Calculated properties

formula, functional, remark, E_seg relative to the same defect in bulk RhAl (negative = bound) [eV]
diffusion of the Rh vacancy along the Σ3 (111)[1-10] symmetric tilt grain boundary in CsCl-type RhAl, RPBE, not checked against measurements, -0.15